First-principles data

HISS+SOC gives InGaTe (space group P3m1, no. 156) (ε_[0001] = -1%, uniaxial) a calculated band gap of 0.00 eV.
rev-vdW-DF2 predicts that TiPd2Cu (space group I4/mmm, no. 139) has an average volume per atom of 14.1 Å^3/atom.
PBEsol predicts that MgNiAgIn (space group F-43m) has a min. optical phonon freq. at Γ (imag. as negative) of 101.6 1/cm, an electron-phonon mass enhancement parameter λ of 0.310 and an electron MFP at room temperature of 13.96 nm.
r2SCAN gives ZnMg3SeTe2S (space group Pm, no. 6) a ΔH_f of -1.12 eV atom⁻¹.
optB88-vdW gives MoO3-II (space group P21/m) a min. optical phonon freq. at Γ (imag. as negative) of 97.15 1/cm.
LDA predicts that BaAl2Se2Te2 (space group Cccm, no. 66) (+2% strain along [100], no Poisson relaxation) has a calculated minimum vertical band gap of 2.387 eV.
optB88-vdW predicts that La3As2P (space group P-3m1, no. 164) has a min. optical phonon freq. at Γ (imag. as negative) of 81.27 1/cm.
MACE-MPA-0 (machine-learned potential) gives BaSrPtCl (space group P2_1/m, no. 11) a min. optical phonon freq. at Γ (imag. as negative) of 43.07 1/cm.